Simulation summary

| compound | system | functional | remark | R(O-H) in the transition-state geometry, new bond [angstrom] | transition-state interatomic distance of the In–H bond broken in the reaction [angstrom] | transition-state interatomic distance of the In–O bond broken in the reaction [angstrom] | lower bound on the magnitude of the imaginary frequency at the transition state [cm^-1] |
|---|---|---|---|---|---|---|---|
| InN(0001) with co-adsorbed H on surrounding sites | reaction OH* + H* → H2O(g) (recombinative desorption) at two neighbouring top atoms (In-OH and In-H), H on 3 of every 4 surface atoms, 1.30 nm² slab cell | r2SCAN+rVV10 | the surface rearranged as it relaxed | 1.47 | 1.89 | 2.12 | 1080 |